Computed values

Within GGA-PBE, the neutral lithium vacancy in LiAg$_{3}$O$_{2}$ (Ibam) (24-site supercell) is found to have a mean outward displacement of first-shell atoms from the defect site of 0.238 Å and a maximum host-atom displacement of 0.308 Å.